r²SCAN gives RaSeF6 (R-3m, No. 166) a formation energy of -2.65 eV/atom.
r²SCAN gives Pd12In3Sb (P4/mmm, No. 123) a formation energy of -0.46 eV/atom.
r²SCAN predicts that LaMg2In (P4/mmm) has a formation energy of -0.31 eV/atom.
r2SCAN+rVV10 predicts that Sr4As (Pm-3m, No. 221) has a formation energy of -0.57 eV/atom.
r2SCAN+rVV10 gives La2YTe4 (Imma, No. 74) a formation energy of -1.76 eV/atom.
r²SCAN predicts that La5Ir2Pt2 (Cmce, No. 64) has a formation energy of -0.95 eV/atom.
r²SCAN gives Hf5MnSb2 (I4/mcm, No. 140) a formation energy of -0.45 eV/atom.
r2SCAN+rVV10 gives HgIn2SnBr4 (C2/m, No. 12) a formation energy of -0.66 eV/atom.
r2SCAN+U gives Na2CuNiF7 (Imma, No. 74) a formation energy of -2.36 eV/atom.
r²SCAN gives Cu4Ag (P4/nmm, No. 129) a formation energy of 0.05 eV/atom.
r2SCAN+U gives MgAm2VO6 (C2/m) a formation energy of -3.04 eV/atom.
r2SCAN+U predicts that V3O4F2 (P1, No. 1) has a formation energy of -2.70 eV/atom.